Cd2ZnSe2Te (Cm), neutral Cd vacancy (site 4 of 4), 36-atom cell; DFT-PBE (remark: doubtful); net spin moment of the cell: 0.370 μB; largest spin moment on one atom: 0.080 μB
OsCoSb4 (110) (P2/m), 5.6 Å slab; DFT-PBEsol (remark: doubtful: it includes the strain energy of another functional's geometry); surface energy: 0.72 J/m²
Ca3La3Pb2 (R-3m); DFT-PBEsol; lattice constant a: 6.974 Å; lattice constant c: 17.86 Å; density: 6.300 g/cm³; mean distance to the nearest neighbour: 3.487 Å; mean distance from Pb to its 12 nearest neighbours: 3.540 Å
HfTiO4 (hafnium titanate) (I-4m2); r²SCAN+rVV10; computed widest gap near the Fermi level: 2.670 eV; computed gap between filled and empty levels: 2.670 eV [experiment: HfTiO4 (orthorhombic, Pbcn): optical gap 3.42 eV (film, annealed, indirect allowed transition, XPS Hf:Ti 0.38:0.62, optical absorption)]